DFT results

crystal	symmetry	case	method	remark	electron affinity (EA) [eV]
ilmenite cadmium metastannate	-	(0001)-oriented surface, film thickness 20.0 Å	LDA	-	5.4
S3SeSn4	Pm, no. 6	nanosheet, number of layers: 1	HSE06@PBE	doubtful	3.2
SeTeZn2	P3m1, no. 156	(11-20)-oriented surface, film thickness 6.3 Å	HSE06@PBE	-	3.4
AlOCl (aluminium oxychloride)	Pmmn, no. 59	nanosheet, number of layers: 1	LDA	-	2.3
magnesium zinc oxide MgZnO2	Pmn21, no. 31	(100)-oriented surface, film thickness 6.6 Å	PBE0@PBE	-	3.0
CsP2S6Tl	Imm2, no. 44	(100)-oriented surface, film thickness 10.6 Å	PBEsol	-	4.1
sodium manganese chloride Na2MnCl4	Pbam, no. 55	(010)-oriented surface, film thickness 11.8 Å	BLYP	-	3.2
Bi2Sb2SeTe5	C2/m	sheet, 1 layer	PBE+D3(BJ)	-	4.4